DFT results

DFT (LDA) predicts that CdAu3 [Pm-3m] has a bulk modulus B of 165 GPa.